Within a calculation of the electrons' pair interaction (RPA screening on LDA's bands), Sc6Sn2O (P-3m1) is found to have a screened Coulomb repulsion μ of 0.47.